First-principles data

We ran r2SCAN+rVV10 on Ag6ReBr12 (R-3) and found that its magnetic polarization J is 0.024 T and its spin polarization at the Fermi level is 67 %. We ran r2SCAN meta-GGA on FeCo2 (I4/mmm) and found that its magnetic polarization J is 2.26 T and its spin polarization at the Fermi level is -58 %. We ran r2SCAN meta-GGA on Rb2Na(CO3)2 (R-3m) and found that its magnetic polarization J is 0.072 T and its spin polarization at the Fermi level is -100 %. When Li2W(PO4)2 (P21/c) is calculated with r2SCAN+U, the magnetic polarization J is 0.15 T. We ran r2SCAN meta-GGA on Co2FeS4 (P4122) and found that its magnetic polarization J is 0.21 T and its spin polarization at the Fermi level is -11 %. When NbCo5 (Cmmm) is calculated with r2SCAN meta-GGA, the magnetic polarization J is 1.08 T and the spin polarization at the Fermi level is -65 %. When Li2PbPuBr8 (P-1) is calculated with r2SCAN+U, the magnetic polarization J is 0.12 T. When MnIn2VCl6 (P-1) is calculated with r2SCAN+U, the magnetic polarization J is 0.38 T. When Mn5Pt6Ga (Immm) is calculated with r2SCAN meta-GGA, the magnetic polarization J is 0.29 T and the spin polarization at the Fermi level is 0.0 %. We ran r2SCAN meta-GGA on Ti5AgSn3 (P63/mcm) and found that its magnetic polarization J is 0.15 T and its spin polarization at the Fermi level is 2 %. When Nb3Cr2Ru (P4/mmm) is calculated with r2SCAN meta-GGA, the magnetic polarization J is 0.098 T and the spin polarization at the Fermi level is -37 %. When Mo4Fe2N (Fd-3m) is calculated with r2SCAN meta-GGA, the magnetic polarization J is 0.55 T and the spin polarization at the Fermi level is -36 %.